Simulation summary

LuNiAl2 in Cmcm, (001) surface, 13.5 Å film
functional: PBEsol
D(E) averaged from about 0.2 eV below to about 0.2 eV above EF: 0.594 states/eV per atom

CoCeGe₃ in No. 107, (100) surface plane, film thickness 8.5 Å
functional: PBEsol
surface energy per unit area: 1.2 J m-2